Computed values

tetragonal Pt4S3O [I-42m, No. 121] was studied in r²SCAN, where its hole effective mass (harmonic mean over directions) equals 0.389 mₑ, its GH equals 37.01 GPa, its E_Hill equals 102.8 GPa, its frequency of the highest optical mode at Γ in the computed cell equals 510.8 1/cm, its energy of mixing ΔE_mix (reference states: PtS and PtO, both in space group P42/mmc) equals 16.55 meV atom⁻¹ and its Poisson's ratio (Hill) equals 0.388. Within r2SCAN+D3(BJ)-ATM, tetragonal K5RbOTe2 [I4mm, No. 107] is found to have a hole effective mass (harmonic mean over directions) of 0.757 mₑ, a frequency of the highest optical mode at Γ in the computed cell of 338.4 1/cm and an energy of mixing ΔE_mix (reference states: Rb6OTe2 and K6OTe2, both in space group Fm-3m) of 2.594 meV atom⁻¹. trigonal CsRbLiGaH6 [P3m1, No. 156] was studied in mBEEF, where its hole effective mass (harmonic mean over directions) equals 1.035 mₑ. Within WC, triclinic Ca3PbGa4O10 [P1, No. 1] is found to have a hole effective mass (harmonic mean over directions) of 1.436 mₑ.